At the r²SCAN+D3(BJ) level, Ca₂HFBrCl (I2₁2₁2₁) shows a crystallographic density Dx of 3.273 g/cm³, a mean distance to the closest neighbouring atom of 2.528 Å, a unit-cell edge length a of 5.390 Å, a lattice parameter b of 5.407 Å, a mean Br–neighbor distance (8 nearest neighbors) of 3.113 Å and a mean Cl–neighbor distance (8 nearest neighbors) of 3.020 Å.

According to DFT-PBEsol, Na2LiAu3C6 (R32) has a crystallographic density Dx of 5.142 g/cm³, a mean distance to the closest neighbouring atom of 1.737 Å, a unit-cell edge length a of 7.193 Å, a mean Li–neighbor distance (6 nearest neighbors) of 2.282 Å and a mean Na–neighbor distance (6 nearest neighbors) of 2.595 Å.

According to DFT-HSE06, ZnSiSbAs (I2₁2₁2₁) has a crystallographic density Dx of 4.907 g/cm³, a mean distance to the closest neighbouring atom of 2.467 Å, a unit-cell edge length a of 5.826 Å, a lattice parameter b of 5.889 Å, a lattice parameter c of 11.45 Å and a mean Zn–neighbor distance (4 nearest neighbors) of 2.563 Å.

According to DFT-r2SCAN, Rh₄Al₃GaGe₂ (Cm) has a crystallographic density Dx of 7.650 g/cm³, a mean distance to the closest neighbouring atom of 2.502 Å, a unit-cell edge length a of 12.61 Å, a lattice parameter b of 4.133 Å, a lattice parameter c of 7.159 Å and a lattice angle β of the conventional cell of 124.6 degrees.

According to DFT-PBEsol, Au8Sn2SiGeSb4 (C2/m) has a crystallographic density Dx of 11.64 g/cm³, a mean distance to the closest neighbouring atom of 2.690 Å, a unit-cell edge length a of 11.12 Å, a lattice parameter b of 11.09 Å, a lattice parameter c of 7.635 Å and a lattice angle β of the conventional cell of 133.3 degrees.

At the HSE06+D3 level, Bi₄SSe₅ (Cm) shows a crystallographic density Dx of 7.300 g/cm³, a mean distance to the closest neighbouring atom of 2.842 Å, a unit-cell edge length a of 19.76 Å, a lattice parameter b of 4.113 Å, a lattice parameter c of 7.122 Å and a lattice angle β of the conventional cell of 96.97 degrees.

At the DFT-r2SCAN level, Be₂Cu₄SnGeS₈ (C2) shows a crystallographic density Dx of 4.210 g/cm³, a mean distance to the closest neighbouring atom of 2.190 Å, a unit-cell edge length a of 7.433 Å, a lattice parameter b of 10.28 Å, a lattice parameter c of 7.438 Å and a lattice angle β of the conventional cell of 90.02 degrees.

According to DFT-r2SCAN, ZrTi₅Ge₃ (Amm2) has a crystallographic density Dx of 5.923 g/cm³, a mean distance to the closest neighbouring atom of 2.626 Å, a unit-cell edge length a of 3.559 Å, a lattice parameter b of 12.16 Å, a lattice parameter c of 7.107 Å and a mean Zr–neighbor distance (11 nearest neighbors) of 2.931 Å.

At the DFT-r2SCAN level, Al₃GaB₈ (Fmmm) shows a crystallographic density Dx of 3.787 g/cm³, a mean distance to the closest neighbouring atom of 1.951 Å, a mean Al–neighbor distance (12 nearest neighbors) of 2.396 Å and a mean Ga–neighbor distance (12 nearest neighbors) of 2.408 Å.

According to DFT-r2SCAN, Zn₃Cd₃SnGe₅As₁₂ (P1) has a crystallographic density Dx of 5.444 g/cm³, a mean distance to the closest neighbouring atom of 2.472 Å, a unit-cell edge length a of 7.030 Å, a lattice parameter b of 7.042 Å, a lattice parameter c of 13.07 Å and a mean Ge–neighbor distance (4 nearest neighbors) of 2.450 Å.

At the DFT-r2SCAN level, BaSrLaO₃ (C2/c) shows a crystallographic density Dx of 6.225 g/cm³, a mean distance to the closest neighbouring atom of 2.518 Å, a unit-cell edge length a of 6.479 Å, a lattice parameter b of 11.20 Å, a lattice parameter c of 6.417 Å and a lattice angle β of the conventional cell of 109.3 degrees.

At the DFT-r2SCAN level, Ta₂NbSi₂ (P4/mbm) shows a crystallographic density Dx of 10.79 g/cm³, a mean distance to the closest neighbouring atom of 2.534 Å, a unit-cell edge length a of 6.699 Å, a lattice parameter c of 3.506 Å, a mean Nb–neighbor distance (4 nearest neighbors) of 2.636 Å and a mean Ta–neighbor distance (4 nearest neighbors) of 2.634 Å.

At the DFT-HSE06 level, Rb₂PbGe₂Se₄ (C2/m) shows a crystallographic density Dx of 5.099 g/cm³, a mean distance to the closest neighbouring atom of 2.784 Å, a unit-cell edge length a of 17.48 Å, a lattice parameter b of 4.036 Å, a lattice parameter c of 8.751 Å and a lattice angle β of the conventional cell of 117.7 degrees.

According to DFT-r2SCAN, Pd3PtCu2Al2 (Fmm2) has a crystallographic density Dx of 10.60 g/cm³, a mean distance to the closest neighbouring atom of 2.610 Å, a unit-cell edge length a of 5.794 Å, a lattice parameter b of 6.601 Å, a lattice parameter c of 11.40 Å and a mean Pt–neighbor distance (12 nearest neighbors) of 2.702 Å.

According to DFT-HSE06, SrCaS₂ (I4₁/amd) has a crystallographic density Dx of 3.133 g/cm³, a mean distance to the closest neighbouring atom of 2.874 Å, a unit-cell edge length a of 5.891 Å, a lattice parameter c of 11.72 Å and a mean S–neighbor distance (6 nearest neighbors) of 2.941 Å.

At the DFT-PBEsol level, Ti₂NbCo₈Al (Fmmm) shows a crystallographic density Dx of 8.242 g/cm³, a mean distance to the closest neighbouring atom of 2.466 Å, a unit-cell edge length a of 6.884 Å, a lattice parameter b of 7.276 Å, a lattice parameter c of 22.11 Å and a mean Ti–neighbor distance (12 nearest neighbors) of 2.529 Å.